With r2SCAN+rVV10, we obtain for a surface N atom (bonded to 4 Ta, and to Si of the adsorbate; 0.4 Å above the adsorbate-free surface's top heavy atom) beside intact adsorbed SiH2I2 on clean, distorted cubic TaN(100) surface (coverage 0.65 per nm²) (remark: the thin slab distorts; the surface is metastable, as it has a lower form; at best metastable, as a reacted form is lower) a shortest bond length N-Ta of 2.27 Å, a longest bond length N-Ta of 2.30 Å and a bond length N-Si (to the adsorbate) of 1.74 Å.